Simulation summary

Calculations on TiHf2SSe5 (No. 1) with HSE06+D3 yield a computed band gap of 0.8 eV.